Simulation summary

Q: What does r2SCAN+rVV10 give for the reaction O-H* + HfCp(NMe2)3 → O-Hf(C5H5)(NMe2)2* + HNMe2 (HfCp(NMe2)3 = (cyclopentadienyl)tris(dimethylamido)hafnium) on OH-covered m-HfO$_{2}$($\bar{1}$11) (terminal hydroxyls: 2.3 nm⁻², bridging hydroxyls: 2.3 nm⁻²) (simulation cell cross-section 1.31 nm²) (remark: this method missed its lab check on barriers; a lower path may exist)?
A: The surface reaction barrier starting from the adsorbed state is 0.25 eV and the energy of the transition state with respect to the separated reactants is -1.24 eV.

Q: What does ωB97M-V//r2SCAN+rVV10 give for the reaction AlH3(NMe3) → AlH3* + NMe3 (AlH3(NMe3) = trihydrido(trimethylamine)aluminium) at a full inhibitor layer of (dimethylamino)trimethylsilane (bound by SiMe3(NMe2) + H* → SiC3H9* + C2H7N; 2.8 per nm²) on a-SiO$_{2}$ slab with 4.1 surface OH per nm² (simulation cell cross-section 1.45 nm²) (remark: not checked against measurements; one patch of a glass that a learned potential made; the slab has a lower form)?
A: The net reaction energy with reactants and products at infinite separation is 0.58 eV.

Task: estimate the r2SCAN+rVV10 result for the reaction [C6H6N]* + MoCl5 → Cl* + [C6H6N]MoCl4* at a full inhibitor layer of aniline (bound by aniline → C6H6N* + ½ H2; 3.3 per nm²) on bare ruthenium(10$\bar{1}$0) (simulation cell cross-section 0.92 nm²) (remark: not checked against measurements; its electronic state is in doubt; r2SCAN+rVV10's magnetism here may be an artefact).
Answer: energy of the transition state with respect to the separated reactants -1.42 eV

Q: What does rev-vdW-DF2//r2SCAN+rVV10 give for the reaction Ru(C6H6)(chd) → C12H13Ru* + H* (by C-H scission; Ru(C6H6)(chd) = (benzene)(1,3-cyclohexadiene)ruthenium) at a full inhibitor layer of butanethiol (bound by BuSH → C4H9S* + ½ H2; 6.1 per nm²) on bare copper(111) (simulation cell cross-section 1.48 nm²) (remark: not checked against measurements; a surface atom is drawn up, over an unknown barrier; from a constrained structure, not a true saddle)?
A: The energy of the transition state with respect to the separated reactants is 4.23 eV, the surface reaction barrier starting from the adsorbed state is 4.58 eV and the change in transition-state energy on inhibition, inhibited minus uninhibited, most favourable site on each surface is 3.92 eV.

Task: estimate the r2SCAN+rVV10 result for H2 adsorbed on wurtzite CoO(0001) with 5.7 bridging OH per nm² (a model of cobalt's native oxide), carrying the product of MoOF4 → MoOF3* + F* (simulation cell cross-section 1.40 nm²) (remark: not checked against measurements; the precursor's own reaction is doubtful).
Answer: molecular ΔE$_{ads}$ (negative for binding) -0.10 eV

Q: What does rev-vdW-DF2//r2SCAN+rVV10 give for the reaction Ru(dmbd)(CO)3 → Ru(dmbd)(CO)2* + CO (Ru(dmbd)(CO)3 = tricarbonyl(2,3-dimethylbutadiene)ruthenium) on amorphous Si3N4 with 4.3 F and 4.3 NH per nm² (1.16 nm² cell) (remark: r2SCAN+rVV10 missed its lab check on barriers; a higher saddle may lie on the way; an unconfirmed saddle; its edge-sharing tetrahedra may be unusually reactive; one patch of a glass that a learned potential made; the slab has a lower form)?
A: The surface reaction barrier starting from the adsorbed state is 1.77 eV and the energy of the transition state with respect to the separated reactants is 1.08 eV.

Q: What does rev-vdW-DF2//r2SCAN+rVV10 give for the reaction [C4H6O2]H* + RuO4 → [C4H6O2]ORuO2(OH)* at a full inhibitor layer of butanoic acid (bound by nPrCOOH → C4H7O2* + ½ H2; 5.6 per nm²) on bare TiN(100) (1.78 nm² cell) (remark: not checked against measurements; an unconfirmed saddle)?
A: The energy of the transition state with respect to the separated reactants is 0.50 eV.

Q: What does r2SCAN+rVV10 give for the reaction Hf(OiPr)4 → Hf(OiPr)3* + OiPr* (Hf(OiPr)4 = tetraisopropoxohafnium) on distorted bare cubic TaN(100) surface (simulation cell cross-section 1.54 nm²) (remark: a structure isn't fully relaxed; the ideal slab's distortion is peculiar to this cell)?
A: The d$_{TS}$(Hf–O) of the bond cleaved in the reaction is 3.32 angstrom and the lower limit on the imaginary-mode wavenumber at the TS is 61 cm⁻¹.

Q: What does rev-vdW-DF2//r2SCAN+rVV10 give for the reaction Hf(NMe2)4 → C8H23HfN4* + H* (by C-H scission; Hf(NMe2)4 = tetrakis(dimethylamido)hafnium) at a full inhibitor layer of CF3C2H4SH (bound by CF3C2H4SH → C3H4SF3* + ½ H2; 6.1 per nm²) on bare tungsten(110) (simulation cell cross-section 1.48 nm²) (remark: not checked against measurements; from a constrained structure, not a true saddle)?
A: The energy of the transition state with respect to the separated reactants is 7.85 eV, the surface reaction barrier starting from the adsorbed state is 8.35 eV and the change in transition-state energy on inhibition, inhibited minus uninhibited, most favourable site on each surface is 10.89 eV.

Q: What does transition-state theory on r2SCAN+rVV10 give for the reaction [C6H6N]* + Ru(EtCp)2 → EtCp* + [C6H6N]Ru(EtCp) (Ru(EtCp)2 = bis(ethylcyclopentadienyl)ruthenium) at a full inhibitor layer of aniline (bound by aniline → C6H6N* + ½ H2; 4.3 per nm²), less one molecule per cell, on clean (110) surface of NiAl (cell footprint 0.92 nm², gas pressure set to 10 Pa) (remark: not checked against measurements; a higher saddle may lie on the way; a lower path may exist; crowded by its periodic images; from a constrained structure, not a true saddle; with estimated vibrations)?
A: The log10 of the net rate per site in s⁻¹ at 150 °C, for this reaction in the absence of competing ones is -39.5, the log10 of the net rate per site in s⁻¹ at 250 °C, for this reaction in the absence of competing ones is -32.1 and the log10 of the net rate per site in s⁻¹ at 350 °C, for this reaction in the absence of competing ones is -27.0.

Task: estimate the transition-state theory on rev-vdW-DF2//r2SCAN+rVV10 result for the reaction MoF6 → MoF4* + F* + F* at a full inhibitor layer of trimethoxy(propyl)silane (bound by Si(nPr)(OMe)3 → SiC5H13O2* + CH2O* + ½ H2; 2.0 per nm²), less one molecule per cell, on bare molybdenum(110) (cell footprint 1.54 nm², gas pressure set to 10 Pa) (remark: not checked against measurements; an upper limit; its electronic state is in doubt; with estimated vibrations).
Answer: log10 of the net rate per site in s⁻¹ at 250 °C, for this reaction in the absence of competing ones 4.2, log10 of the net rate per site in s⁻¹ at 400 °C, for this reaction in the absence of competing ones 4.1 and log10 of the net rate per site in s⁻¹ at 550 °C, for this reaction in the absence of competing ones 4.1

Q: What does transition-state theory on HSE06-D3(BJ)//r2SCAN+rVV10 give for the reaction O-H* + Ru(dmpd)2 → O-Ru(dmpd)* + Hdmpd (Ru(dmpd)2 = bis(2,4-dimethylpentadienyl)ruthenium) on a-Al$_{2}$O$_{3}$ slab with 7.2 surface OH per nm² (cell footprint 2.22 nm², gas pressure set to 10 Pa) (remark: r2SCAN+rVV10 missed its lab check on sticking probabilities; a lower path may exist; one patch of a glass that a learned potential made; the saddle may be that of another motion; the slab has a lower form)?
A: The log10 of the net rate per site in s⁻¹ at 150 °C, for this reaction in the absence of competing ones is -5.4, the log10 of the net rate per site in s⁻¹ at 250 °C, for this reaction in the absence of competing ones is -4.4, the log10 of the net rate per site in s⁻¹ at 350 °C, for this reaction in the absence of competing ones is -4.0 and the log10 of the net rate per site in s⁻¹ at 450 °C, for this reaction in the absence of competing ones is -3.7.

Task: estimate the r2SCAN+rVV10 result for the reaction Ru(EtCp)2 → Ru(EtCp)* + EtCp* (Ru(EtCp)2 = bis(ethylcyclopentadienyl)ruthenium) on hydroxylated w-ZnO(0001) with 5.6 bridging OH nm⁻² (simulation cell cross-section 1.08 nm²) (remark: the polar slab has an unscreened field).
Answer: Ru-O distance of the bond formed in the reaction, in the product geometry 2.09 angstrom and C-Zn distance of the bond formed in the reaction, in the product geometry 2.26 angstrom